{"formula": "bare monoclinic HfO2(001)", "case": "ordered monolayer of the phosphonic acid C10H6F17O3P (R-PO(OH)2 → RPO3H* + H*, R = 1H,1H,2H,2H-perfluorodecyl, H* on a surface anion)", "xc": "BEEF-vdW on rev-vdW-DF2 geometries", "remark": "not checked against measurements; a small difference, which magnifies errors; at one density or more, includes a rearrangement of the surface; at one density or more, protons moved, so the layer isn't quite the equation's product", "incremental reaction energy per added molecule (2.53 → 3.79 nm⁻², negative if exothermic) [eV]": -3.1}
{"formula": "clean molybdenum (110) surface", "case": "inhibitor layer of pivalic acid (bound by tBuCOOH → C5H9O* + O* + ½ H2), supercell area of 1.54 nm²", "xc": "optB88-vdW//r²SCAN+rVV10", "remark": "r2SCAN+rVV10 missed its lab check on layers' densities and losses; the first product reacted further", "reaction energy per newly adsorbed molecule as the surface density rises from 0 to 0.7 molecules/nm² [eV]": -4.00, "reaction energy per newly adsorbed molecule as the surface density rises from 0.7 to 1.3 molecules/nm² [eV]": -4.16, "reaction energy per newly adsorbed molecule as the surface density rises from 1.3 to 2 molecules/nm² [eV]": -3.88, "reaction energy per newly adsorbed molecule as the surface density rises from 2 to 2.6 molecules/nm² [eV]": -3.43, "reaction energy per newly adsorbed molecule as the surface density rises from 2.6 to 3.3 molecules/nm² [eV]": -1.62}
{"formula": "bare W(110)", "case": "inhibitor layer of CF3COOH (bound by CF3COOH → C2OF3* + O* + ½ H2), 1.48 nm² cell", "xc": "rev-vdW-DF2//r²SCAN+rVV10", "remark": "r2SCAN+rVV10 missed its lab check on layers' densities and losses; the first product reacted further", "reaction energy per newly adsorbed molecule as the surface density rises from 0 to 0.7 molecules/nm² [eV]": -4.06, "reaction energy per newly adsorbed molecule as the surface density rises from 0.7 to 1.3 molecules/nm² [eV]": -4.18, "reaction energy per newly adsorbed molecule as the surface density rises from 1.3 to 2 molecules/nm² [eV]": -3.98, "reaction energy per newly adsorbed molecule as the surface density rises from 2 to 2.7 molecules/nm² [eV]": -3.32, "reaction energy per newly adsorbed molecule as the surface density rises from 2.7 to 3.4 molecules/nm² [eV]": -3.21, "reaction energy per newly adsorbed molecule as the surface density rises from 3.4 to 4 molecules/nm² [eV]": -1.94}
{"formula": "amorphous Al2O3 surface bearing 7.2 OH groups per nm²", "case": "inhibitor layer of CF3C2H4SH (bound by CF3C2H4SH + OH* → C3H4SF3* + H2O), supercell area of 1.11 nm²", "xc": "r²SCAN+rVV10", "remark": "this method missed its lab check on layers' densities and losses; one patch of a glass that a learned potential made; the slab has a lower form", "reaction energy per newly adsorbed molecule as the surface density rises from 0 to 0.9 molecules/nm² [eV]": -0.09, "reaction energy per newly adsorbed molecule as the surface density rises from 0.9 to 1.8 molecules/nm² [eV]": -0.12}
{"formula": "hydroxylated hexagonal La2O3(0001), with 10.0 OH per nm²", "case": "inhibitor layer of aniline (bound by aniline + OH* → C6H6N* + H2O), 1.20 nm² cell", "xc": "optB88-vdW//r²SCAN+rVV10", "remark": "r2SCAN+rVV10 missed its lab check on layers' densities and losses; sensitive to the site; the full layer is unfavourable at 200 °C and 100 Pa; the slab has a lower form", "reaction energy per newly adsorbed molecule as the surface density rises from 2.5 to 3.3 molecules/nm² [eV]": 0.60, "reaction energy per newly adsorbed molecule as the surface density rises from 3.3 to 4.2 molecules/nm² [eV]": 1.02}
{"formula": "β-Si3N4(0001) with surface densities of 6.0 nm⁻² for OH and 6.0 nm⁻² for NH", "case": "ordered monolayer of the silanetriol C12H28O3Si (O-H* + R-Si(OH)3 → O-Si(OH)2R* + H2O, R = dodecyl)", "xc": "optB88-vdW on rev-vdW-DF2 geometries", "remark": "not checked against measurements; the silanes aren't cross-linked; a small difference, which magnifies errors", "incremental reaction energy per added molecule (2.00 → 4.00 nm⁻², negative if exothermic) [eV]": -1.1}
{"formula": "amorphous SiO2 with 4.1 OH per nm²", "case": "inhibitor layer of imidazole (bound by imidazole → imidazole*), 1.45 nm² cell", "xc": "HSE06-D3(BJ)//r²SCAN+rVV10", "remark": "r2SCAN+rVV10 missed its lab check on layers' densities and losses; one patch of a glass that a learned potential made; the slab has a lower form; this layer may not form", "reaction energy per newly adsorbed molecule as the surface density rises from 4.1 to 4.8 molecules/nm² [eV]": -0.79, "reaction energy per newly adsorbed molecule as the surface density rises from 4.8 to 5.5 molecules/nm² [eV]": 0.21}
{"formula": "amorphous Ta2O5 surface bearing 4.7 OH groups per nm²", "case": "inhibitor layer of pyridine (bound by pyridine → pyridine*), supercell area of 1.27 nm²", "xc": "ωB97M-V//r²SCAN+rVV10", "remark": "r2SCAN+rVV10 missed its lab check on layers' densities and losses; one more molecule would fit; one patch of a glass that a learned potential made; the slab has a lower form", "reaction energy per newly adsorbed molecule as the surface density rises from 0.8 to 1.6 molecules/nm² [eV]": -1.37, "reaction energy per newly adsorbed molecule as the surface density rises from 1.6 to 2.4 molecules/nm² [eV]": -0.92}
{"formula": "bare Ru(0001) substrate", "case": "ordered monolayer of the alkyne C14H26 (R-C≡CH → RCC* + ½ H2, R = dodecyl)", "xc": "optB88-vdW on rev-vdW-DF2 geometries", "remark": "not checked against measurements; a small difference, which magnifies errors", "incremental reaction energy per added molecule (3.97 → 4.54 nm⁻², negative if exothermic) [eV]": -2.8, "incremental reaction energy per added molecule (4.54 → 5.29 nm⁻², negative if exothermic) [eV]": -3.1}
{"formula": "hydroxylated monoclinic ZrO2(-111) with 4.5 bridging OH nm⁻²", "case": "inhibitor layer of pyridine (bound by pyridine → pyridine*), supercell area of 1.33 nm²", "xc": "ωB97M-V//r²SCAN+rVV10", "remark": "r2SCAN+rVV10 missed its lab check on layers' densities and losses; this layer may not form", "reaction energy per newly adsorbed molecule as the surface density rises from 0 to 0.8 molecules/nm² [eV]": -1.26, "reaction energy per newly adsorbed molecule as the surface density rises from 0.8 to 1.5 molecules/nm² [eV]": -1.28, "reaction energy per newly adsorbed molecule as the surface density rises from 1.5 to 2.3 molecules/nm² [eV]": -1.32, "reaction energy per newly adsorbed molecule as the surface density rises from 2.3 to 3 molecules/nm² [eV]": -1.29, "reaction energy per newly adsorbed molecule as the surface density rises from 3 to 3.8 molecules/nm² [eV]": -1.18, "reaction energy per newly adsorbed molecule as the surface density rises from 3.8 to 4.5 molecules/nm² [eV]": -0.76}
{"formula": "bare (111) surface of Cu2O", "case": "ordered monolayer of the thiol C12H10S (R-SH → RS* + H*, R = biphenyl-4-yl, H* on a surface anion)", "xc": "optB88-vdW on rev-vdW-DF2 geometries", "remark": "not checked against measurements; a non-stoichiometric surface may be more stable; a small difference, which magnifies errors; at one density or more, the molecules pull a cation off the surface, and may etch it; at one density or more, includes a rearrangement of the surface", "incremental reaction energy per added molecule (3.23 → 4.84 nm⁻², negative if exothermic) [eV]": -1.8}
{"formula": "bare TiN(100) slab", "case": "inhibitor layer of benzotriazole (bound by benzotriazole → C6H4N3* + ½ H2), supercell area of 1.78 nm²", "xc": "RPBE//r²SCAN+rVV10", "remark": "r2SCAN+rVV10 missed its lab check on layers' densities and losses; its electronic state is in doubt", "reaction energy per newly adsorbed molecule as the surface density rises from 0 to 0.6 molecules/nm² [eV]": -1.11, "reaction energy per newly adsorbed molecule as the surface density rises from 0.6 to 1.1 molecules/nm² [eV]": -0.84, "reaction energy per newly adsorbed molecule as the surface density rises from 1.1 to 1.7 molecules/nm² [eV]": -0.92, "reaction energy per newly adsorbed molecule as the surface density rises from 1.7 to 2.2 molecules/nm² [eV]": -0.66, "reaction energy per newly adsorbed molecule as the surface density rises from 2.2 to 2.8 molecules/nm² [eV]": 0.26, "reaction energy per newly adsorbed molecule as the surface density rises from 2.8 to 3.4 molecules/nm² [eV]": -1.45}
{"formula": "clean copper (111) surface", "case": "inhibitor layer of hexamethyldisilazane (bound by SiMe3(NHSiMe3) → Si2C6H18N* + ½ H2), supercell area of 1.48 nm²", "xc": "r²SCAN+rVV10", "remark": "this method missed its lab check on layers' densities and losses; this layer may not form", "reaction energy per newly adsorbed molecule as the surface density rises from 0 to 0.7 molecules/nm² [eV]": -0.26, "reaction energy per newly adsorbed molecule as the surface density rises from 0.7 to 1.3 molecules/nm² [eV]": -0.34, "reaction energy per newly adsorbed molecule as the surface density rises from 1.3 to 2 molecules/nm² [eV]": -0.12}
{"formula": "bare C54-TiSi2(001)", "case": "inhibitor layer of ethanol (bound by EtOH → C2H5O* + H*), 1.57 nm² cell", "xc": "RPBE//r²SCAN+rVV10", "remark": "r2SCAN+rVV10 missed its lab check on layers' densities and losses; the slab has a lower form", "reaction energy per newly adsorbed molecule as the surface density rises from 3.8 to 4.5 molecules/nm² [eV]": -0.30, "reaction energy per newly adsorbed molecule as the surface density rises from 4.5 to 5.1 molecules/nm² [eV]": 0.19, "reaction energy per newly adsorbed molecule as the surface density rises from 5.1 to 5.7 molecules/nm² [eV]": 0.92}
{"formula": "clean platinum (111) surface", "case": "inhibitor layer of pyridine (bound by pyridine → C5H4N* + ½ H2), supercell area of 1.67 nm²", "xc": "rev-vdW-DF2//r²SCAN+rVV10", "remark": "r2SCAN+rVV10 missed its lab check on layers' densities and losses", "reaction energy per newly adsorbed molecule as the surface density rises from 0 to 0.6 molecules/nm² [eV]": -1.40, "reaction energy per newly adsorbed molecule as the surface density rises from 0.6 to 1.2 molecules/nm² [eV]": -1.26, "reaction energy per newly adsorbed molecule as the surface density rises from 1.2 to 1.8 molecules/nm² [eV]": -1.19, "reaction energy per newly adsorbed molecule as the surface density rises from 1.8 to 2.4 molecules/nm² [eV]": -1.06, "reaction energy per newly adsorbed molecule as the surface density rises from 2.4 to 3 molecules/nm² [eV]": -0.98, "reaction energy per newly adsorbed molecule as the surface density rises from 3 to 3.6 molecules/nm² [eV]": -0.79}
{"formula": "WO3(001) (monoclinic, clean surface)", "case": "ordered monolayer of the carboxylic acid C12H24O2 (R-COOH → RCOO* + H*, R = undecyl, H* on a surface anion)", "xc": "optB88-vdW on rev-vdW-DF2 geometries", "remark": "not checked against measurements; a small difference, which magnifies errors; at one density or more, protons moved, so the layer isn't quite the equation's product", "incremental reaction energy per added molecule (1.84 → 3.69 nm⁻², negative if exothermic) [eV]": -2.8}
{"formula": "bare Ta(110) substrate", "case": "ordered monolayer of the thiol C10H5F17S (R-SH → RS* + ½ H2, R = 1H,1H,2H,2H-perfluorodecyl)", "xc": "rev-vdW-DF2", "remark": "not checked against measurements; a small difference, which magnifies errors", "incremental reaction energy per added molecule (2.61 → 3.26 nm⁻², negative if exothermic) [eV]": -4.0, "incremental reaction energy per added molecule (3.26 → 3.72 nm⁻², negative if exothermic) [eV]": -2.8}